DFT results

Y$_{3}$RuAl$_{3}$Sn$_{2}$ (space group P$\bar{6}$2m), (10$\bar{1}$0)-oriented surface, 12.4-Å-thick slab by HSE03 => DOS within ~0.2 eV of E$_{F}$ 0.338 states/eV per atom
NaLiBe$_{2}$P$_{2}$ (space group P$\bar{3}$m1), (11$\bar{2}$0)-oriented surface, 9.1-Å-thick slab by LDA => electron affinity χ 3.46 eV
YNbIr$_{2}$Sb$_{2}$ (space group Pmn2$_{1}$), (1 1 0)-oriented surface, 8.0-Å-thick slab by revTPSS (remark: doubtful: it includes the strain energy of another functional's geometry) => surface energy σ 1.92 J/m2
Al$_{2}$SnIBr$_{5}$ (space group P1) by rev-vdW-DF2 => mean atomic volume 34.0 Å³ per atom
ScInCrO$_{6}$ (space group Fmm2) by GGA-PBEsol => mean atomic volume 11.9 Å³ per atom
CaAl$_{2}$Se$_{4}$, thin (100)-oriented layer, thickness: approx. 7 Å, indexing: ordered cell by GGA-PBEsol => valence band maximum below the vacuum level 6.22 eV
RbSbTe2 (space group R3m), (11-20) surface, 8.9 Å film by GGA-PBEsol => electron affinity χ 2.88 eV
InGa$_{2}$Al$_{3}$P$_{6}$ (space group P$\bar{4}$m2), neutral Ga self-interstitial ($\mathrm{Ga_{i}}$), 24-atom simulation cell by r2SCAN+D3(BJ)-ATM (remark: doubtful) => net spin magnetization integrated over the cell 0.250 μB, maximum spin magnetic moment on a single atom 0.032 μB
Pd$_{2}$P (space group Fm$\bar{3}$m), (1 1 1)-oriented surface, 16.3-Å-thick slab by BEEF-vdW (remark: doubtful: it includes the strain energy of another functional's geometry) => surface energy σ 0.74 J/m2
V$_{3}$Co$_{7}$ (space group C2/m), Ta-for-vanadium substitution ($\mathrm{Ta_{V}}$) (next to 12 Co), 1-in-9 replacement by HSE06 => DOS within ~0.4 eV of E$_{F}$ 0.413 states/eV per atom
ordered Hf$_{0.25}$Ti$_{0.75}$O$_{2}$ (space group Cm), neutral Ti self-interstitial ($\mathrm{Ti_{i}}$), supercell size: 36 atoms, reference: pure elements by SevenNet-l3i5 (machine-learned potential) => formation enthalpy -0.02 eV
alpha-V2O5 (space group Pmmn), Ru substituting for V, 1 in 8 by GGA-PBEsol => net spin magnetization integrated over the cell 1 μB, maximum spin magnetic moment on a single atom 0.366 μB
PdZn$_{3}$ (space group C2/m), neutral vacant Zn site ($\mathrm{Va_{Zn}}$) (site 3 of 3), 32-atom simulation cell by r²SCAN => DOS within ~0.4 eV of E$_{F}$ 0.297 states/eV per atom
Ca$_{4}$Au$_{3}$Bi (space group R$\bar{3}$m) by HSE06 => C$_{33}$ 40.22 GPa, C$_{44}$ 21.05 GPa, Poisson's ratio (Hill) 0.295, isotropic aggregate V$_{P}$ 2.900 km/s, isotropic aggregate V$_{S}$ 1.564 km/s, elastic Debye temperature θ$_{D}$ 174.5 K
ScAgGe (space group P$\bar{6}$m2), (11$\bar{2}$0)-oriented surface, 8.6-Å-thick slab by r²SCAN => work function φ 4.15 eV
Cs$_{2}$CdNiF$_{6}$ (space group Fm$\bar{3}$m), neutral vacant F site ($\mathrm{Va_{F}}$), 30-atom simulation cell by HSE06 (remark: not the ground state) => calculated widest band gap in the vicinity of the Fermi level 2.586 eV, calculated HOMO-LUMO energy gap ΔE$_{HL}$ 0.645 eV, net spin magnetization integrated over the cell 5 μB, maximum spin magnetic moment on a single atom 1.805 μB
CrCoNi$_{2}$ (space group P4/mmm) by GGA-PBEsol (remark: doubtful) => magnetic moment per atom 0.28 μB per atom
ZrTiSn (space group P4/nmm), (1 0 0)-oriented surface, 9.9-Å-thick slab by r²SCAN => surface energy σ 1.94 J/m2
Sc$_{6}$Si$_{2}$C (space group Fm$\bar{3}$m), (1 1 1)-oriented surface, 20.0-Å-thick slab by GGA-PBEsol => work function φ 3.70 eV
Ba4Mg3 (space group I4/mmm) by MACE-MPA-0 (machine-learned potential) => C$_{44}$ 10.60 GPa, Poisson's ratio (Hill) 0.266, isotropic aggregate V$_{P}$ 2.827 km/s, isotropic aggregate V$_{S}$ 1.596 km/s, elastic Debye temperature θ$_{D}$ 149.6 K
Sc2Co3Pt (space group R-3m), neutral Sc vacancy, 24-atom cell, from the pure elements by HSE06 (remark: doubtful: it includes the strain energy of another functional's geometry) => formation enthalpy 2.05 eV
TiAuZn$_{2}$ (space group F$\bar{4}$3m), (1 1 0)-oriented surface, 6.6-Å-thick slab by HSE06 => DOS within ~0.2 eV of E$_{F}$ 0.507 states/eV per atom
TaPt$_{2}$Pd (space group Pmmn), (0 0 1)-oriented surface, 14.5-Å-thick slab by PET-OMAD-S (machine-learned potential) => surface energy σ 1.92 J/m2
PdNi$_{5}$ (space group P$\bar{6}$m2), (11$\bar{2}$0)-oriented surface, 3.8-Å-thick slab by HISS => DOS within ~0.2 eV of E$_{F}$ 0.247 states/eV per atom, near-E$_{F}$ spin polarization 16.25 %, maximum spin magnetic moment on a single atom 1.010 μB